- PdPtSi2 (space group #31): MACE-MPA-0 (machine-learned potential) (remark: without LO-TO splitting) top optical phonon 349 cm⁻¹
- Al2Hf4CN (space group #164), (11-20) slab, 8.0 Å slab: PBEsol density of states within about 0.2 eV of the Fermi level 0.636 states/eV per atom
- Mg2Zn (space group I4/mmm): PBE density of states within about 0.2 eV of the Fermi level 0.333 states/eV per atom, mean Fermi velocity 11.88 10⁵ m/s
- quartz (SiO2) (space group #154): WC (remark: doubtful: it includes the strain energy of another functional's geometry) energy of formation -2.77 eV per atom [expt.: formation enthalpy -209.9 kcal/mol, or -3.034 eV/atom (quartz, 298 K)]
- LaH3 (space group #225): r²SCAN energy of formation -0.68 eV per atom
- Zn4SSeTe2 (space group Cm), (010) surface, 8.3 Å film: SevenNet-l3i5 (machine-learned potential) surface energy 0.25 J/m²
- α-NiS (space group #194): PBE density of states within about 0.4 eV of the Fermi level 0.709 states/eV per atom
- ordered AlP0.5As0.5 (space group #8): PBEsol (remark: doubtful: it includes the strain energy of another functional's geometry) energy of formation -0.50 eV per atom
- Sn2Si2GeC3 (space group #160): PET-OMAD-S (machine-learned potential) (remark: doubtful: the cell and its end members may not have kept one structure) energy of mixing from SnSiGe2 and SnSiC2 in the R3m structure 53.72 meV/atom
- ordered GaTe0.5Se0.5 (space group #160), free-standing 2D crystal, 2-layer stack: optB86b-vdW (remark: doubtful) electron affinity 4.07 eV
- TiO2, (100) film, about 12 Å thick: HSEsol calculated smallest direct gap 3.498 eV
- ordered SnSe0.25S1.75 (space group #156), free-standing 2D crystal, layer number N = 1: PBE+D3(BJ) (remark: doubtful) ionization potential 6.52 eV
- Tl3AsSe2S (space group Cm): PBE lattice constant a 7.866 Å, lattice constant b 10.08 Å, lattice constant c 6.372 Å
- La5Sn3I (space group P63/mcm): LDA density of states within about 0.4 eV of the Fermi level 0.888 states/eV per atom
- rhombohedral Ca3SiO5, Na_Ca center (site 3 of 3), 1 of 9 replaced: PBE net spin moment of the cell 1 μB, largest spin moment on one atom 0.299 μB
- TiSiC2 (space group P1), neutral Si vacancy (site 2 of 4), 48-atom cell: HSE06 (remark: doubtful: the moment doesn't fit the electron count, so bands are partly filled on this k-mesh) calculated widest gap near the Fermi level 0.296 eV, calculated gap between filled and empty levels 0.000 eV, net spin moment of the cell 1 μB, largest spin moment on one atom 0.387 μB